First-principles data

rock-salt CTi (#225), uniaxial strain ε = +2% along [001]
functional: GFN1-xTB (tight binding)
strain energy per atom: 4.218 meV/atom
uniaxial stress (+ tensile, − compressive): 6.592 GPa

LuFe2Co2Pb2 (Pnnm)
functional: PBE
a-axis lattice constant: 6.851 angstrom
unit cell dimension b: 9.604 angstrom
unit-cell parameter c: 3.874 angstrom

hcp Re (#194)
functional: PBEsol
remark: doubtful
⟨v<sub>F</sub>⟩: 5.164 10⁵ m/s

IK (#194), at 1 GPa
functional: HSE06@PBE
computed band gap: 4.83 eV
expt.: IK (Fm-3m) at ambient pressure: band gap = 6.3 eV